DFT results

r2SCAN+U gives LiNbO3-type FeScO3 (space group No. 161) a main component V_zz of the EFG tensor at Fe of 2.02 ×10²¹ V/m², a Fe quadrupolar asymmetry parameter η_Q of 0.00, a main component V_zz of the EFG tensor at Sc of 2.18 ×10²¹ V/m², a Sc quadrupolar asymmetry parameter η_Q of 0.00, a magnitude of the Sc quadrupole coupling constant of 11.6 MHz and a Sc NQR frequency ν_NQR (highest line) of 2.49 MHz.
r²SCAN predicts that Ba2InO3F (space group No. 129) has an effective mass of electrons of 0.39 mₑ.